Task: estimate the r2SCAN+SOC result for ZrNb2ReS8 (space group P3m1).
Answer: max. abs. orbital moment on a single atom 0.095 μ_B

Q: What does r2SCAN+SOC give for VTe2 (space group P-3m1)?
A: The max. abs. orbital moment on a single atom is 0.028 μ_B.